Computed values

Task: estimate the DFT (PBEsol) result for the band of the symmetric Si-H stretch of SiH3 bonded to Si (one mode per cell) at the reacting site after the step Si2H6(g) → SiH3* + SiH3* (at the two atoms of one dimer (bare Si and bare Ge)) on otherwise H-terminated Si(001)-2×1 (lateral cell size 2.4 nm²) (remark: the product may have lower forms).
Answer: harmonic frequency ω 2126 cm^-1

Task: estimate the rev-vdW-DF2 result for the band of the skeletal bend at N bonded to two C and Hf (mixed with the skeletal bend at Hf bonded to two N and two O; 2 modes per cell) at the reacting site after the step O-H* + O-Hf(NEtMe)3* → (O)2Hf(NEtMe)2* + HNEtMe (earlier: Hf(NEtMe)4 binds at O-H and loses NEtMe as HNEtMe) on amorphous SiO2 with 4.1 OH per nm² (1.5 nm² cell) (remark: such values missed their lab check in r2SCAN+rVV10; one small patch, and a learned potential made the glass; the product may have lower forms).
Answer: intensity-weighted harmonic frequency ΣI_iω_i/ΣI_i 421 cm^-1

Task: estimate the RPBE at r2SCAN's lattice result for a pair made of O-site C and Hf-site W (C_O–W_Hf) in m-hafnium(IV) oxide (charge -2, at a 4-fold site of O, C1 symmetry, local vibrational mode: the only one) (remark: its lab check passed, but had no case like this; may lie within the host's longitudinal optical band).
Answer: harmonic frequency ω 856 cm^-1

Task: estimate the r2SCAN+rVV10 result for the band of the bend of OH bonded to two Zr (the higher in wavenumber of 2 such; 4 modes per cell) at the reacting site before the step O-H* + MoO2Cl2 → O-MoO2Cl* + HCl on hydroxylated (-111)-oriented monoclinic ZrO2 surface with 4.5 × 10¹⁴ bridging OH/cm² (lateral cell size 1.3 nm²) (remark: such values missed their lab check in r2SCAN+rVV10).
Answer: intensity-weighted harmonic frequency ΣI_iω_i/ΣI_i 771 cm^-1 and harmonic frequency of the deuterated isotopologue (D replacing H) 572 cm^-1

Task: estimate the DFT (PBEsol) result for the band of the antisymmetric Si-C stretch of CH3 bonded to Si (mixed with the rock of CH3 bonded to Si; one mode per cell) at the reacting site after the step O-H* + SiMe3(NMe2) → O-SiMe3* + HNMe2 on hydroxylated wurtzite ZnO(0001), with 5.6 bridging OH per nm² (1.1 nm² cell) (remark: such values missed their lab check in r2SCAN+rVV10; the slab has an unscreened polarization field; the product may have lower forms).
Answer: harmonic frequency ω 647 cm^-1

Q: What does rev-vdW-DF2 give for the band of the Ga-Cl stretch of Cl bonded to Ga (mixed with the motion of the slab's own bonds; 3 modes per cell) on GaN(0001), with three Cl for every four top Ga atoms (lateral cell size 1.0 nm²) (remark: the slab has an unscreened polarization field; less sure, as it couples to atoms that were held)?
A: The intensity-weighted harmonic frequency ΣI_iω_i/ΣI_i is 389 cm^-1.

Task: estimate the r2SCAN+rVV10 result for the band of the bend of CH bonded to two C and Ru (the 6th highest in wavenumber of 7 such; 2 modes per cell) at the reacting site after the step aniline → NHPh* + H* (aniline dissociates at a bond to H) on uncovered (0001) face of ruthenium (lateral cell size 1.0 nm²) (remark: such values missed their lab check in r2SCAN+rVV10; the product may have lower forms).
Answer: intensity-weighted harmonic frequency ΣI_iω_i/ΣI_i 880 cm^-1 and harmonic frequency of the deuterated isotopologue (D replacing H) 692 cm^-1

Q: What does ωB97X-D3(BJ) give for gaseous AsOI2⁻ (singlet, anion of: diiodooxoarsenic)?
A: The harm. freq. (mode 1/6, ascending) is 57 cm^-1, the harm. freq. (mode 2/6, ascending) is 140 cm^-1, the harm. freq. (mode 3/6, ascending) is 164 cm^-1, the harm. freq. (mode 4/6, ascending) is 230 cm^-1, the harm. freq. (mode 5/6, ascending) is 238 cm^-1 and the harm. freq. (mode 6/6, ascending) is 994 cm^-1.

Q: What does DFT (PBEsol) give for the band of the symmetric N-H stretch of NH2 bonded to Al (one mode per cell) at the reacting site after the step N-H* + Hf(NEtMe)4 → N-Hf(NEtMe)3* + HNEtMe on AlN(10-10), with one NH2 on each top Al and one H on each top N (0.9 nm² cell) (remark: the product may have lower forms)?
A: The harmonic frequency ω is 3381 cm^-1.

Q: What does PBEsol at r2SCAN's lattice give for Zr on Al's site next to interstitial H in alpha-Al2O3 in R-3c (charge 0, C3 symmetry, local vibrational mode: the highest of 2, mainly a stretch of Zr-H)?
A: The harmonic frequency ω is 2265 cm^-1.

Q: What does ωB97X-D3(BJ) give for gaseous WClBr⁻ (sextet, anion of: bromochlorotungsten) (remark: a ground state's spin is unsure; the ion may have a lower form)?
A: The harm. freq. (mode 1/4, ascending) is 47 cm^-1, the harm. freq. (mode 2/4, ascending) is 48 cm^-1, the harm. freq. (mode 3/4, ascending) is 204 cm^-1 and the harm. freq. (mode 4/4, ascending) is 298 cm^-1.

Task: estimate the r2SCAN+rVV10 result for the band of the symmetric Si-C stretch of CH3 bonded to Si (mixed with the rock of CH3 bonded to Si; 2 modes per cell) at the reacting site after the step N-H* + SiMe3(NMe2) → N-SiMe2(NMe2)* + CH4 on β-Si3N4(0001) with 6.0 NH2 and 6.0 NH per nm² (1.5 nm² cell) (remark: such values missed their lab check in r2SCAN+rVV10; the product may have lower forms).
Answer: intensity-weighted harmonic frequency ΣI_iω_i/ΣI_i 692 cm^-1

Task: estimate the RPBE at r2SCAN's lattice result for a pair made of C-site P and H at an interstitial site (P_C–H_i) in 4H-carborundum (4H polytype, charge 0, Cs symmetry, local vibrational mode: the 3rd highest of 3).
Answer: harmonic frequency ω 1293 cm^-1

Q: What does ωB97X-D3(BJ) give for gaseous MnBr2 (name: manganese dibromide)?
A: The harm. freq. (mode 1/4, ascending) is 61 cm^-1, the harm. freq. (mode 2/4, ascending) is 62 cm^-1, the harm. freq. (mode 3/4, ascending) is 211 cm^-1 and the harm. freq. (mode 4/4, ascending) is 400 cm^-1.

Q: What does rev-vdW-DF2 give for the band of the bend of NH bonded to C and two Cu (mixed with the skeletal bend at CH bonded to two C; skeletal bend at C bonded to two C and N; the 4th highest in wavenumber of 4 such; one mode per cell) at the reacting site after the step aniline → NHPh* + H* (aniline dissociates at a bond to H) on bare Cu(111) (0.9 nm² cell) (remark: such values missed their lab check in r2SCAN+rVV10; the product may have lower forms)?
A: The harmonic frequency ω is 477 cm^-1.

Task: estimate the rev-vdW-DF2 result for the band of the bend of H bonded to two Si (mixed with the bend of SiH bonded to two Ge; the higher in wavenumber of 2 such; one mode per cell) at the reacting site after the step Cl* + H* → HCl(g) (with both atoms from the first of two neighbouring top atoms that aren't dimerised (SiH-Cl and SiH-H); each site atom also has an outer H) on otherwise H-covered Ge(001)-2×1, with its top layer of Si (2.6 nm² cell) (remark: the product may have lower forms).
Answer: harmonic frequency ω 738 cm^-1

Q: What does ωB97X-D3(BJ) give for gaseous SiF2I⁺ (singlet, cation of: difluoroiodosilyl radical)?
A: The harm. freq. (mode 1/6, ascending) is 183 cm^-1, the harm. freq. (mode 2/6, ascending) is 255 cm^-1, the harm. freq. (mode 3/6, ascending) is 278 cm^-1, the harm. freq. (mode 4/6, ascending) is 452 cm^-1, the harm. freq. (mode 5/6, ascending) is 996 cm^-1 and the harm. freq. (mode 6/6, ascending) is 1116 cm^-1.

Q: What does PBEsol at r2SCAN's lattice give for Al on Si's site next to interstitial H in Si2N2O in Cmc21 (charge 0, C1 symmetry, local vibrational mode: the highest of 2, mainly a stretch of N-H)?
A: The harmonic frequency ω is 3194 cm^-1.

Task: estimate the ωB97X-D3(BJ) result for gaseous SiOCl⁺ (singlet, cation of: chlorooxosilicon).
Answer: harm. freq. (mode 1/4, ascending) 212 cm^-1, harm. freq. (mode 2/4, ascending) 212 cm^-1, harm. freq. (mode 3/4, ascending) 622 cm^-1 and harm. freq. (mode 4/4, ascending) 1383 cm^-1

Q: What does ωB97X-D3(BJ) give for gaseous PtH2 (name: platinum dihydride)?
A: The harm. freq. (mode 1/3, ascending) is 806 cm^-1, the harm. freq. (mode 2/3, ascending) is 2442 cm^-1 and the harm. freq. (mode 3/3, ascending) is 2497 cm^-1.